{"formula": "rhombohedral MgHg3SeTe3", "sg": "R3m, no. 160", "case": "-1.6% (0001) biaxial strain", "xc": "PET-OMat-S (machine-learned potential)", "energy relative to the unstrained cell [meV/atom]": 3.931, "mean in-plane stress, positive in tension [GPa]": -1.131}
{"formula": "zincblende aluminum phosphide", "case": "-1% [110] uniaxial strain", "xc": "PBEsol+D3", "energy relative to the unstrained cell [meV/atom]": 0.801, "uniaxial stress, positive in tension [GPa]": -1.242}